We ran HSE06 on a Ba dopant on a Hf site adjacent to a W dopant on a Hf site in m-hafnium dioxide (charge -2, spin 1, about C1 symmetry, nucleus: W with 7 O at 1.94 to 2.27 Å, part of the defect and with the most spin) (remark: transition-metal guests' couplings missed their lab check; much of the isotropic part may be the PAW potential's error; the PAW potential made test molecules' isotropic parts too large; the orbital term is left out, and may be large; the isotropic part lacks core polarization; in a test radical the isotropic part was over 25% off the all-electron value) and found that its isotropic ¹⁸³W hyperfine coupling a is -174 MHz.